First-principles data

formula; space group; case; functional; remark; result
RuAl(110) with 6.0 Cl per nm² on its terrace; -; etch step *AlCl + *Cl → AlCl2(g) (the Al is an adatom, and takes Cl from the terrace), 1.00 nm² cell; r²SCAN+rVV10; "its electronic state is in doubt; r2SCAN+rVV10's magnetism here may be an artefact; the open-shell product is less sure"; ZPE(separated products) − ZPE(reactants) -0.06 eV
monoclinic HfO₂; P2₁/c; Hf-site Sn neighboring the N interstitial, charge -1, at a 3-fold site of O, C1 symmetry, local vibrational mode: the only one, mainly a stretch of O-N; r2SCAN meta-GGA; its lab check passed, but had no case like this; "ω_harm 971 1/cm; harmonic vibrational frequency with the defect's ¹⁴N replaced by ¹⁵N 954 1/cm; ω_harm (¹⁶O→¹⁸O, one O at 1.45 Å from defect N) 949 1/cm"
atomic N adsorbed on Si(100)-(2×1), with one H on each dimer atom; -; coverage 0.85 per nm²; rev-vdW-DF2//r²SCAN+rVV10; "not checked against measurements; the gap nearly closes, so it's sensitive to the cell and method; a bond of the surface opens"; "adsorption energy (negative if bound) -4.87 eV; adsorption energy relative to ½ N₂ 0.28 eV"
F atom elimination from YFCl₂ upon gas-phase electron capture to leave the YCl₂⁻ anion; -; -; PBE0-D3(BJ)//ωB97X-D3(BJ); not checked against measurements; thermochemical threshold at 0 K 5.27 eV
alpha-quartz SiO2; P3221; Ge on Si's site next to interstitial O, charge +2, C1 symmetry, local vibrational mode: the only one, mainly a stretch of O-O; HSE06 at r²SCAN's lattice; its lab check passed, but had no case like this; ω_harm 1646 1/cm
atomic F adsorbed on hydroxylated monoclinic ZrO2(001), with 7.5 bridging OH per nm²; -; coverage 0.93 per nm²; r²SCAN+rVV10; "not checked against measurements; a bond of the surface opens"; "adsorption energy (negative if bound) -2.68 eV; adsorption energy relative to ½ F₂ -1.82 eV"
amorphous Ga-Zn-O with Ga:Zn = 1:5; -; "Ga atom (bonded to 4 O; 3.52 Å from the defect) at an O vacancy holding two H (charge 0; as two H on metals; the missing O was bonded to 4 Zn; nearest metals Zn at 1.7 Å, Zn at 1.8 Å, Zn at 2.8 Å, Zn at 2.9 Å and Zn at 3.7 Å)"; r2SCAN meta-GGA; "such values missed their lab check; a learned potential made the glass; the sign means little, as η is near 1"; "⁷¹Ga QCC (C_Q) -12.7 MHz; asymmetry parameter η of the electric field gradient tensor 0.96"
Ir; Fm3̄m; under uniaxial tension along [110], all other stress components relaxed; DFT (PBEsol); "the same calculation in r2SCAN missed its lab check; in r2SCAN an instability sets in before the peak"; theoretical tensile strength, taken at the first true-stress peak 31.5 GPa
AlMgSi; Pnma; monocrystalline with (011) top facet, current flow along [100], zero surface specularity; r²SCAN + a Boltzmann size-effect model; "not checked against measurements; its bulk resistivity comes from a calculation that missed its lab check"; "295 K resistivity of a square nanowire, 5 nm × 5 nm cross-section 139 μΩ-cm; 295 K resistivity of a square nanowire, 10 nm × 10 nm cross-section 87.5 μΩ-cm; 295 K resistivity of a square nanowire, 20 nm × 20 nm cross-section 61.1 μΩ-cm"
Mg-Ti co-doped wurtzite Al₀.₇₅Sc₀.₂₅N with 8.33% Mg and 8.33% Ti on the cation sites; -; σ = 0, single SQS configuration, Al₂₈Sc₁₂Ti₄Mg₄N₄₈; HSE06 hybrid DFT; the same calculation in r2SCAN+rVV10 missed its lab check; "optical dielectric constant normal to the c-axis 4.87; out-of-plane optical dielectric constant (parallel to c) 5.16"
amorphous In-Ga-Zn oxide (In:Ga:Zn = 4:2:3); -; "O atom (bonded to 1 In, 1 Ga and 2 Zn; 3.09 Å from the defect) at interstitial H (charge -1; as a hydroxyl; nearest metals Ga at 2.3 Å, Zn at 2.5 Å, Zn at 2.5 Å, Zn at 2.5 Å and Ga at 2.6 Å)"; HSE06 on r²SCAN geometries; "such values missed their lab check; a learned potential made the glass; it may ionize in a larger cell; metals trap two of the electrons, and in HSE06 such forms are almost never as stable as charge +1"; C_Q (e²qQ/h) of ¹⁷O 2.14 MHz
electron-induced heterolytic cleavage MoCl₃Br → MoCl₂Br⁺ + Cl⁻ in the gas phase; -; -; CCSD(T)//ωB97X-D3(BJ); "not checked against measurements; some of this molecule's thresholds have a large triples correction"; thermochemical threshold at 0 K 8.69 eV